Ti6Fe2Co3Ir [I4mm] was studied in PET-OMat-S (machine-learned potential), where its B0 equals 168 GPa.
Within PBEsol+SOC, ScZrRuFe [#216] is found to have an average DOS within approximately ±0.2 eV of the Fermi level of 0.786 states/eV per atom.